1. TiV2Ni4Pd3 (Cm): r²SCAN volume 13 Å³/atom
2. RuOs2B2 (I4/mmm, #139): r²SCAN density 14.39 g/cm³, energy above competing phases 618 meV/atom, cohesive energy 6.61 eV/atom, states at Fermi level 0.70 per eV per atom
3. ReIr3 (Pm-3m, #221): GGA-PBE formation energy -0.1 eV/atom
4. CsTcH8 (Cc, #9): r²SCAN Bader charge of H -0.23 e
5. Cr2GaN (P63/mmc), kelvin: 600: PBEsol+DMFT at 600 K with no U on the anions, paramagnetic paramagnet's gap by DMFT 0.0 eV, mass enhancement by DMFT 2.7, electronic heat capacity coefficient γ by DMFT, per formula unit 31.2 mJ/(mol K²), paramagnet's largest lasting local moment along one axis by DMFT 1.4 μB, largest instantaneous local moment along one axis by DMFT 2.43 μB
6. BaSb2 (P21/m, #11): optB86b-vdW formation energy -0.8 eV/atom
7. YbCdGe (P-62m): r²SCAN net magnetic moment 0.0 μB/atom
8. TlTaO3 (Fd-3m, #227): r²SCAN formation energy -2.5 eV/atom
9. RbBiCdF6 (P-6, #174): r²SCAN formation energy -2.6 eV/atom
10. SmPtSi (P63/mmc, #194): GGA-PBE formation energy -1.1 eV/atom
11. Rb2Tl2Al3F13 (P21/m): r²SCAN+rVV10 shear modulus 18.7 GPa, Young's modulus 46.6 GPa
12. MnFeGe2 (P21, #4): r²SCAN volume 14 Å³/atom
13. Mn4Pd5Sn4 (P-4m2, #115): r²SCAN formation energy -0.4 eV/atom
14. NaBa2NpO6 (Fm-3m, #225): r²SCAN net magnetic moment 0.0 μB/atom
15. Li4SiO4 (Cmcm): HSE formation energy -2.5 eV/atom; vs measured: Li4SiO4 (P21/m): formation enthalpy = -543.2 kcal/mol, or -2.617 eV/atom (single crystal, 298 K)
16. colquiriite-type LiCaFeF6, element: Li: r²SCAN mean binding energy of the Li 5.99 eV per atom, mean voltage for removing all the Li 5.99 V, swelling with the Li, against the emptied crystal 0.4 %, energy above rivals with all the Li removed 24 meV per atom, specific energy as a cathode for Li 740 Wh/kg
17. CeMn3Ru4O12 (Im-3, #204): r²SCAN+U formation energy -1.8 eV/atom
18. Mo2CrB2H (P4/mbm, #127): r²SCAN net magnetic moment 0.0 μB/atom
19. Y(OH)F2·H2O (P21/c, #14): r²SCAN+rVV10 density 3.72 g/cm³, energy above competing phases 23 meV/atom, cohesive energy 4.88 eV/atom
20. NaSrAs (P63/mmc): HSE computed band gap 1.3 eV
21. KLiFeSe2 (I-4m2, #119): r²SCAN density 3.72 g/cm³, energy above competing phases 55 meV/atom, cohesive energy 3.46 eV/atom
22. LaCd2O2(AsO4) (Cmc21, #36): r²SCAN volume 14 Å³/atom
23. Mn2Rh2Pd2InSn (R-3m): r²SCAN formation energy -0.5 eV/atom
24. La2NpO6 (C2/m, #12): r²SCAN density 7.82 g/cm³, cohesive energy 6.76 eV/atom